Computed values

SnCdLi<sub>2</sub>S<sub>4</sub> (I-42m), -3% biaxial strain parallel to (001)
functional: GGA-PBEsol
static dielectric constant κ: 8.2

IrNaCs<sub>2</sub>Cl<sub>6</sub> (Fm-3m), -0.8% uniaxial deformation along [110]
functional: r²SCAN
static dielectric constant κ: 6.2

KCl<sub>2</sub>F (P4/mmm)
functional: GGA-PBEsol
remark: doubtful: two programs disagree under PBEsol
static dielectric constant κ: 18.4

AuAg<sub>2</sub>RbS<sub>2</sub> (C2/m), -1.6% biaxial strain parallel to (010)
functional: r²SCAN
static dielectric constant κ: 7.7

AlNaS<sub>2</sub> (C2)
functional: r²SCAN
static dielectric constant κ: 4.2

Ba₂HFI₂ (P-4m2)
functional: GGA-PBEsol
static dielectric constant κ: 9.7

ZrSrO<sub>2</sub>Te (P4mm)
functional: GGA-PBEsol
static dielectric constant κ: 17.7

Ca<sub>5</sub>SrSb<sub>3</sub>At<sub>3</sub> (Cm), at 6 gigapascals
functional: GGA-PBEsol
remark: doubtful
static dielectric constant κ: 12.8

NaAlH4 (Cmcm), on the lattice of NaGaH4
functional: r2SCAN+D3(BJ)
static dielectric constant κ: 6.0

cubic calcium metasilicate perovskite (Pm-3m), +2% uniaxial deformation along [001]
functional: LDA
static dielectric constant κ: 22.3
expt.: unstrained CaSiO3 (wollastonite, P-1): static permittivity 6.6

K2SiP2 (Ibam)
functional: r²SCAN
static dielectric constant κ: 9.0

Sn<sub>3</sub>CdZnO<sub>8</sub> (Cm)
functional: r²SCAN
static dielectric constant κ: 10.8

PbS (P21/m)
functional: GGA-PBEsol
remark: doubtful
static dielectric constant κ: 36.0
expt.: PbS (rock salt, Fm-3m): static permittivity 170 (low-frequency)

B-Ta2O5 (C2/c)
functional: GGA-PBEsol
static dielectric constant κ: 32.5
expt.: Ta2O5 (amorphous): static permittivity 25

ZrY<sub>2</sub>MgN<sub>4</sub> (I-42m)
functional: GGA-PBEsol
static dielectric constant κ: 12.0

GaCuBr<sub>4</sub> (I-4)
functional: GGA-PBEsol
static dielectric constant κ: 5.7